{"compound": "orthorhombic V20FeSi4C7 (0 2 1)", "space_group": "Cmm2", "method": "DFT (r2SCAN)", "surface energy σ [J m⁻²]": 2.8}
{"compound": "monoclinic Zr8C2O (1 0 0)", "space_group": "C2/m", "method": "r²SCAN+rVV10", "surface energy σ [J m⁻²]": 2.1}
{"compound": "orthorhombic BaCdSe2 (1 1 2)", "space_group": "Pnma", "method": "r²SCAN+rVV10", "surface energy σ [J m⁻²]": 0.7}
{"compound": "Cu2ZnSiTeS3", "space_group": "P1", "system": "(100) surface", "method": "r²SCAN+rVV10", "surface energy σ [J m⁻²]": 0.6}
{"compound": "orthorhombic Na3AlP2 (1 1 0)", "space_group": "Ibam", "method": "DFT (r2SCAN)", "surface energy σ [J m⁻²]": 0.5}
{"compound": "orthorhombic cadmium orthosilicate (0 1 0)", "space_group": "Fddd", "method": "DFT (r2SCAN)", "surface energy σ [J m⁻²]": 0.9}
{"compound": "Sr3PbI8", "space_group": "P63mc", "system": "(10-11) surface", "method": "DFT (r2SCAN)", "surface energy σ [J m⁻²]": 0.2}
{"compound": "triclinic BiCu8Ga7O16 (0 0 1)", "space_group": "P1", "method": "DFT (r2SCAN)", "surface energy σ [J m⁻²]": 0.7}
{"compound": "tetragonal HfIr2 (0 0 1)", "space_group": "I41/amd", "method": "DFT (r2SCAN)", "surface energy σ [J m⁻²]": 2.7}
{"compound": "triclinic Mg4ZrN4 (1 0 -1)", "space_group": "P-1", "method": "DFT (r2SCAN)", "surface energy σ [J m⁻²]": 1.3}
{"compound": "orthorhombic Na2CdSnS4 (0 1 0)", "space_group": "Pmn21", "method": "DFT (r2SCAN)", "surface energy σ [J m⁻²]": 0.2}
{"compound": "orthorhombic lithium tetrathioantimonate (1 1 0)", "space_group": "Pmn21", "method": "DFT (r2SCAN)", "surface energy σ [J m⁻²]": 0.2}
{"compound": "hexagonal Ni2BiSb (10-10)", "space_group": "P-6m2", "system": "spin polarisation off", "method": "r²SCAN+rVV10", "surface energy σ [J m⁻²]": 1.0}
{"compound": "TbPdAs", "space_group": "Pnma", "system": "(210) surface", "method": "DFT (r2SCAN)", "surface energy σ [J m⁻²]": 0.9}
{"compound": "tetragonal Ag2CuSbS4 (2 1 1)", "space_group": "I-42m", "method": "r²SCAN+rVV10", "surface energy σ [J m⁻²]": 0.5}
{"compound": "hexagonal Sc4GeN3 (10-11)", "space_group": "P63/mmc", "method": "r²SCAN+rVV10", "surface energy σ [J m⁻²]": 1.9}
{"compound": "β′-gadolinium molybdate (1 0 0)", "method": "DFT (r2SCAN)", "remark": "perhaps lowered by a distortion", "surface energy σ [J m⁻²]": 0.6}
{"compound": "tetragonal pentatungsten trisilicide (2 1 1)", "space_group": "I4/mcm", "method": "r²SCAN+rVV10", "surface energy σ [J m⁻²]": 2.8}
{"compound": "orthorhombic Al5O3N3 (1 1 1)", "space_group": "Pmm2", "method": "DFT (r2SCAN)", "remark": "may be polar", "surface energy σ [J m⁻²]": 2.5}
{"compound": "Gd3InN", "space_group": "Pm-3m", "system": "(211) surface", "method": "DFT (r2SCAN)", "surface energy σ [J m⁻²]": 1.3}
{"compound": "Ti2NbMo2", "space_group": "R-3m", "system": "(01-12) surface", "method": "DFT (r2SCAN)", "surface energy σ [J m⁻²]": 2.6}
{"compound": "orthorhombic LaSnBi (1 5 0)", "space_group": "Cmcm", "method": "r²SCAN+rVV10", "surface energy σ [J m⁻²]": 0.9}
{"compound": "monoclinic lithium bichromate (0 1 0)", "space_group": "C2/c", "system": "spin polarisation off", "method": "DFT (r2SCAN)", "surface energy σ [J m⁻²]": 0.3}
{"compound": "orthorhombic Y2NiGaSn5 (1 1 5)", "space_group": "Amm2", "system": "spin polarisation off", "method": "DFT (r2SCAN)", "surface energy σ [J m⁻²]": 0.9}